DFT results

Y3PTe2 in P-3m1, (10-10) surface, 3.6 Å film
functional: HSE
remark: doubtful: it includes the strain energy of another functional's geometry
surface energy: 0.95 J/m2

NiCo2Rb2S4 in Fmmm, #69, (110)-oriented surface, 9.8 Å film
functional: r2SCAN+rVV10
surface energy: 0.92 J/m2

PrAlH6 in R-3m, (11-20) surface, 12.6 Å film
functional: GGA-PBEsol
surface energy: 0.58 J/m2

K2CsBr3 in Immm, #71, (010)-oriented surface, 6.9 Å film
functional: r²SCAN
surface energy: 0.10 J/m2

AlZnIr2 in Fm-3m, #225, (110)-oriented surface, 6.3 Å film
functional: PET-OMat-S (machine-learned potential)
surface energy: 1.93 J/m2

hexagonal TaB2, (10-11)-oriented surface, 16.6 Å film
functional: HISS
remark: doubtful: it includes the strain energy of another functional's geometry
surface energy: 1.68 J/m2

Pd2AgZn6 in P-62m, (10-10) surface, 19.2 Å film
functional: GGA-PBEsol
surface energy: 1.32 J/m2

AlCu2BS4 in I-4, #82, (100)-oriented surface, 12.7 Å film
functional: MS1
remark: doubtful: it includes the strain energy of another functional's geometry
surface energy: 1.00 J/m2

Mn2V6Ti in C2/m, #12, (100)-oriented surface, 4.4 Å film
functional: MACE-MPA-0 (machine-learned potential)
surface energy: 2.84 J/m2

Ru4CuAl5 in P4/m, (101) surface, 11.0 Å film
functional: r²SCAN
surface energy: 2.77 J/m2

SnGa5Ti4 in P4/m, #83, (110)-oriented surface, 13.4 Å film
functional: r²SCAN
surface energy: 1.96 J/m2

InRbP in C2/m, #12, (010)-oriented surface, 6.2 Å film
functional: optPBE-vdW
remark: doubtful: it includes the strain energy of another functional's geometry
surface energy: 0.54 J/m2